Calculated properties

Calculations on a (100) film of VO2 (about 9 Å thick, with Se for the outermost O) with PBE+U yield a vacuum work function of 5.46 eV.

Calculations on the (010) face of PtNiGeSi (space group P21/m) (5.3 Å slab) with r²SCAN (remark: doubtful: the cell's symmetry or starting geometry may have kept it from a lower structure) yield a DOS within ~0.2 eV of E_F of 0.557 states/eV per atom.

Calculations on the (100) face of ZrTiN (space group Cmmm) (10.4 Å slab) with r2SCAN+SOC yield a computed bandgap energy of 0.00 eV.

With PBEsol, we obtain for the (11-20) face of ScGaAlN3 (space group P3m1) (4.6 Å slab) (remark: doubtful: it includes the strain energy of another functional's geometry) a surface energy per unit area of 2.80 J/m^2.